Crystal; Symmetry; Case; Method; V/N [Å³/atom]
aluminum diboride (AlB₂); P6/mmm, hexagonal; -4.5% equibiaxial strain in (0001); MACE-MPA-0 (machine-learned potential); 8.0